| Compound | Space group | Method | T_c (aniso. Eliashberg) [K] | experiment |
|---|---|---|---|---|
| B₂Rh₃Y | P6/mmm, No. 191 | anisotropic Eliashberg theory in PBEsol | 3.9 | - |
| Ba₂HgPt | Fm-3m, No. 225 | anisotropic Eliashberg theory in PBEsol | 1.1 | - |
| Ag₆NaPd | Fm-3m, No. 225 | anisotropic Eliashberg theory in PBEsol | 0.0 | - |
| LaZn2Al2 | I4/mmm | anisotropic Eliashberg theory in PBEsol | 0.0 | - |
| CaPdH | P4/mmm | anisotropic Eliashberg theory in PBEsol | 0.2 | - |
| rocksalt NZr | - | anisotropic Eliashberg theory in PBEsol | 8.9 | superconducting temperature = 10.47 K (rocksalt) |
| GeLa₃ | Pm-3m, No. 221 | anisotropic Eliashberg theory in PBEsol | 10.3 | - |
| AuGeLi | F-43m, No. 216 | anisotropic Eliashberg theory in PBEsol | 2.1 | - |
| AlPt₇ | Fm-3m, No. 225 | anisotropic Eliashberg theory in PBEsol | 0.7 | - |
| InPb2Sn2 | I4/mmm | anisotropic Eliashberg theory in PBEsol | 6.4 | - |
| P₂W | C2/m, No. 12 | anisotropic Eliashberg theory in PBEsol | 0.1 | - |
| Zr2PdH2 | I4/mmm | anisotropic Eliashberg theory in PBEsol | 2.5 | - |
| L12 MgAg3 | Pm-3m | anisotropic Eliashberg theory in PBEsol | 0.0 | - |
| Ba₂N | R-3m, No. 166 | anisotropic Eliashberg theory in PBEsol | 1.9 | - |
| Ba₅BiGa₅ | P-6m2, No. 187 | anisotropic Eliashberg theory in PBEsol | 0.0 | - |
| Zr2TiAlH | P4/mmm | anisotropic Eliashberg theory in PBEsol | 3.4 | - |
| H₄KPd₂Sr | P4/mmm, No. 123 | anisotropic Eliashberg theory in PBEsol | 0.0 | - |
| AlC₂Ti₃ MAX phase | - | anisotropic Eliashberg theory in PBEsol | 0.0 | - |
| Hg₃Li | Pm-3m, No. 221 | anisotropic Eliashberg theory in PBEsol | 2.7 | Hg3Li (DO_19, P63/mmc): superconducting temperature = 1.7 K |
| B₂MoTi₂ | P4/mbm, No. 127 | anisotropic Eliashberg theory in PBEsol | 0.3 | - |
| AuBaGe | P-6m2, No. 187 | anisotropic Eliashberg theory in PBEsol | 6.9 | - |
| PdSeTe | P-3m1, No. 164 | anisotropic Eliashberg theory in PBEsol | 1.0 | - |
| KYPd2P2 | P63/mmc | anisotropic Eliashberg theory in PBEsol | 4.2 | - |
| Zr2Cu2Ga | P4/mbm | anisotropic Eliashberg theory in PBEsol | 0.4 | - |
| CdOY₃ | Pm-3m, No. 221 | anisotropic Eliashberg theory in PBEsol | 0.0 | - |
| AuSb | Fm-3m, No. 225 | anisotropic Eliashberg theory in PBEsol | 3.0 | - |
| O₂Os | Pa-3, No. 205 | anisotropic Eliashberg theory in PBEsol | 0.0 | - |
| H₂MoPTc₂ | P-6m2, No. 187 | anisotropic Eliashberg theory in PBEsol | 1.4 | - |
| Ba2ZnAlGe2 | P-6m2 | anisotropic Eliashberg theory in PBEsol | 5.8 | - |
| ScMo2AlC2 | P63/mmc | anisotropic Eliashberg theory in PBEsol | 0.6 | - |
| C₃RhTi₄ | R-3m, No. 166 | anisotropic Eliashberg theory in PBEsol | 0.0 | - |
| Al₂Ge₂Na | P-3m1, No. 164 | anisotropic Eliashberg theory in PBEsol | 1.1 | - |